Compound	Symmetry	System	Functional	Remark	E$_{vac}$ − E$_{CBM}$ (DD-RSH-CAM) [eV]	IP (DD-RSH-CAM, most stable surface) [eV]
AlNaTe$_2$	I4/mcm	(110) slab	DD-RSH-CAM, as a correction to r2SCAN	edges about 1.7 eV deeper on a face of like energy	2.16	4.55
ordered Ga$_{0.5}$Al$_{0.5}$N	Pmc2$_1$	(010) slab	DD-RSH-CAM, as a correction to r2SCAN	-	2.03	7.06
ordered Mg$_{0.8}$Hg$_{0.2}$S	R3m	(11$\bar{2}$0) slab	DD-RSH-CAM, as a correction to r2SCAN	-	3.52	6.69
β-AgAlO$_2$	-	(110) slab	DD-RSH-CAM, as a correction to r2SCAN	from the mean of two faces 0.8 eV apart	4.13	8.03
SiTe	Cmc2$_1$	(010) slab	DD-RSH-CAM, as a correction to r2SCAN+rVV10	-	3.92	4.88
As$_4$BeCdGe$_2$	I$\bar{4}$	(100) slab	DD-RSH-CAM, as a correction to r2SCAN	-	4.02	5.04
AlGa$_2$N$_3$	Imm2	(010) slab	DD-RSH-CAM, as a correction to r2SCAN	-	2.70	7.03
AgGaMg$_2$Se$_4$	I$\bar{4}$2m	(110) slab	DD-RSH-CAM, as a correction to r2SCAN	-	3.79	6.97
GaAlSb2	R3m	(11-20) surface	DD-RSH-CAM, as a correction to r2SCAN	-	3.87	4.98
Ca$_3$In$_2$O$_6$	I4/mmm	(101) slab	DD-RSH-CAM, as a correction to r2SCAN	the crystal distorts in a learned potential	2.06	5.66
O$_8$Pb$_3$Sr$_2$	C2/m	(31$\bar{1}$) slab	DD-RSH-CAM, as a correction to r2SCAN	about 2.6 eV less on a face of like energy	4.40	8.07
Ca(SCN)2	C2/c	(100) surface	DD-RSH-CAM, as a correction to r2SCAN	-	1.97	8.01